Simulation summary

With PBE, we obtain for CoPtNi6Si4 [Pm] a shortest distance from Co to its first shell of neighbours of 2.325 Å and a longest distance from Co to its first shell of neighbours of 2.833 Å.
Calculations on RuCoNa2O4 [C2/m] with PBE yield a shortest distance from Co to its first shell of neighbours of 2.087 Å and a longest distance from Co to its first shell of neighbours of 2.146 Å.
With PBE, we obtain for CoNiO2 [P2/m] a shortest distance from Co to its first shell of neighbours of 2.096 Å and a longest distance from Co to its first shell of neighbours of 2.127 Å.
Calculations on Co2GeSi [P21] with PBE yield a shortest distance from Co to its first shell of neighbours of 2.318 Å and a longest distance from Co to its first shell of neighbours of 2.828 Å.
Calculations on FeCoW2O8 [P2] with PBE yield a shortest distance from Co to its first shell of neighbours of 2.073 Å and a longest distance from Co to its first shell of neighbours of 2.131 Å.
Calculations on PdPt2Co3O6 [C2/m] with r2SCAN yield a shortest distance from Co to its first shell of neighbours of 1.894 Å and a longest distance from Co to its first shell of neighbours of 1.900 Å.
Calculations on NiCo6Fe7 [P2/m] with PBE yield a shortest distance from Co to its first shell of neighbours of 2.456 Å and a longest distance from Co to its first shell of neighbours of 2.473 Å.
Calculations on CoNiCu [C2] with PBEsol yield a shortest distance from Co to its first shell of neighbours of 2.425 Å and a longest distance from Co to its first shell of neighbours of 2.513 Å.
Calculations on FeCo2Pt [Cm] with PBE yield a shortest distance from Co to its first shell of neighbours of 2.498 Å and a longest distance from Co to its first shell of neighbours of 2.749 Å.
With PBE, we obtain for CuCo2Ru3 [Pm] a shortest distance from Co to its first shell of neighbours of 2.486 Å and a longest distance from Co to its first shell of neighbours of 2.742 Å.